When the reaction Hf-O + HBr → Hf-Br + H-O of one molecule with one Hf-O bond in amorphous HfSiO4 (at one 2.11 Å bond picked as typical, with the attacked Hf bonded to 6 O, and the leaving O to 1 Si and 2 Hf at angles of 92° and 135° to the bond, in the product) is calculated with r²SCAN+rVV10 (remark: a learned potential made the glass; other bonds change too; the attacked bond doesn't fully break), the net Bader charge of the hafnium atom under attack is 2.62 e, the q$_{Bader}$(leaving O) is -1.46 e, the Bader charge on the Br atom of the molecule is -0.58 e and the transferred-H Bader charge is 0.63 e.